Simulation summary

r2SCAN run on MgNa4Ge2Se6 in C2 (remark: signs depend on the cell's orientation) finished: piezoelectric strain coefficient d34 = -2.1 pC/N, piezoelectric strain coefficient d36 = 1.3 pC/N
r2SCAN run on SrBiO5N in Cm (remark: signs depend on the cell's orientation) finished: piezoelectric strain coefficient d11 = -1.1 pC/N, piezoelectric strain coefficient d12 = 0.1 pC/N, piezoelectric strain coefficient d13 = 1.5 pC/N, piezoelectric strain coefficient d15 = 2.5 pC/N, piezoelectric strain coefficient d24 = -1.5 pC/N, piezoelectric strain coefficient d26 = -2.3 pC/N
r2SCAN run on Bi14O36Se5 in C2 (remark: signs depend on the cell's orientation) finished: piezoelectric strain coefficient d14 = 1.9 pC/N, piezoelectric strain coefficient d16 = 7.7 pC/N, piezoelectric strain coefficient d21 = -2.5 pC/N, piezoelectric strain coefficient d22 = 8.0 pC/N, piezoelectric strain coefficient d23 = -3.3 pC/N, piezoelectric strain coefficient d25 = 6.0 pC/N
r2SCAN and HSE06 run on Ga2MnTeS3 in P1 (remark: signs depend on the cell's orientation) finished: piezoelectric strain coefficient d21 = 0.1 pC/N, piezoelectric strain coefficient d22 = -1.4 pC/N, piezoelectric strain coefficient d23 = 0.8 pC/N, piezoelectric strain coefficient d24 = -0.1 pC/N, piezoelectric strain coefficient d25 = 1.5 pC/N, piezoelectric strain coefficient d26 = -1.5 pC/N
r2SCAN+rVV10 and r2SCAN run on CdAg2SiSe3S in Cm (remark: signs depend on the cell's orientation) finished: piezoelectric strain coefficient d31 = -5.7 pC/N, piezoelectric strain coefficient d32 = 6.4 pC/N, piezoelectric strain coefficient d33 = 0.0 pC/N, piezoelectric strain coefficient d35 = -1.3 pC/N
r2SCAN run on Ta6Sr3Si4O26 in P-62m (remark: signs depend on the cell's orientation) finished: piezoelectric strain coefficient d11 = -6.4 pC/N
r2SCAN run on Sr3GeO5 in I4cm (remark: signs depend on the cell's orientation) finished: piezoelectric strain coefficient d15 = 3.4 pC/N, piezoelectric strain coefficient d31 = -2.9 pC/N, piezoelectric strain coefficient d33 = 17.8 pC/N
r2SCAN+rVV10 and r2SCAN run on SnMgAsP in Cc (remark: signs depend on the cell's orientation) finished: piezoelectric strain coefficient d11 = 0.2 pC/N, piezoelectric strain coefficient d12 = -0.4 pC/N, piezoelectric strain coefficient d13 = -0.1 pC/N, piezoelectric strain coefficient d15 = -3.0 pC/N, piezoelectric strain coefficient d24 = 3.1 pC/N, piezoelectric strain coefficient d26 = 1.9 pC/N
r2SCAN run on Zn5TeSe4 in R3m (remark: signs depend on the cell's orientation) finished: piezoelectric strain coefficient d15 = 0.5 pC/N, piezoelectric strain coefficient d22 = 0.5 pC/N, piezoelectric strain coefficient d31 = 0.3 pC/N, piezoelectric strain coefficient d33 = -0.2 pC/N
r2SCAN+rVV10 and r2SCAN run on MoO2Br2 in Cc (remark: signs depend on the cell's orientation) finished: piezoelectric strain coefficient d11 = -1.3 pC/N, piezoelectric strain coefficient d12 = -7.7 pC/N, piezoelectric strain coefficient d13 = 11.7 pC/N, piezoelectric strain coefficient d15 = -3.4 pC/N, piezoelectric strain coefficient d24 = -2.3 pC/N, piezoelectric strain coefficient d26 = 0.5 pC/N
r2SCAN run on half-Heusler BiNiY (remark: signs depend on the cell's orientation) finished: piezoelectric strain coefficient d14 = 5.1 pC/N
r2SCAN run on AgBaB3S6 in Cc (remark: signs depend on the cell's orientation) finished: piezoelectric strain coefficient d31 = -3.5 pC/N, piezoelectric strain coefficient d32 = 0.4 pC/N, piezoelectric strain coefficient d33 = 2.7 pC/N, piezoelectric strain coefficient d35 = 3.5 pC/N
r2SCAN run on MgY2S4 in Cmc2_1 (remark: signs depend on the cell's orientation) finished: piezoelectric strain coefficient d15 = -0.8 pC/N, piezoelectric strain coefficient d24 = 0.4 pC/N, piezoelectric strain coefficient d31 = -2.2 pC/N, piezoelectric strain coefficient d32 = 0.9 pC/N, piezoelectric strain coefficient d33 = -0.6 pC/N
r2SCAN+rVV10 and r2SCAN run on MgGa2Te3Se in P1 (remark: signs depend on the cell's orientation) finished: piezoelectric strain coefficient d11 = -0.2 pC/N, piezoelectric strain coefficient d12 = 0.3 pC/N, piezoelectric strain coefficient d13 = -0.4 pC/N, piezoelectric strain coefficient d14 = -2.6 pC/N, piezoelectric strain coefficient d15 = -1.1 pC/N, piezoelectric strain coefficient d16 = 0.5 pC/N
r2SCAN+rVV10 and r2SCAN run on W3MoSe4S4 in P3m1 (remark: signs depend on the cell's orientation) finished: piezoelectric strain coefficient d15 = 0.0 pC/N, piezoelectric strain coefficient d22 = 0.3 pC/N, piezoelectric strain coefficient d31 = 0.0 pC/N, piezoelectric strain coefficient d33 = 0.0 pC/N
r2SCAN run on La3Y13O24 in C2 (remark: signs depend on the cell's orientation) finished: piezoelectric strain coefficient d34 = 0.7 pC/N, piezoelectric strain coefficient d36 = 0.0 pC/N